Calculated properties

H atom adsorbed on Mo(110) at a C6H6 precoverage of 2.3 nm⁻², slab cell with a surface area of 1.75 nm² by r²SCAN+rVV10//rev-vdW-DF2 (remark: the same calculation in rev-vdW-DF2 missed its lab check on clean surfaces) => formation energy E_f with respect to gaseous H2 -0.77 eV
CCHOH/Ir(111) by RPBE//rev-vdW-DF2 (remark: the same calculation in rev-vdW-DF2 missed its lab check) => formation energy referenced to gas-phase CH4, H2O and H2 2.83 eV